With r2SCAN+rVV10, we obtain for Fm-3m Cs2TeBr6(100) on I4mm BaSrTi2O6(110) [perovskite (100)] a work of separation of 0.21 J/m², a shortest distance across of 3.23 Å and an interface dipole of 0.48 eV.